Calculations on double perovskite lanthanum magnesium titanate with HSE yield a computed direct gap E_g^dir of 4.94 eV and a computed E_g^SOC of 4.92 eV.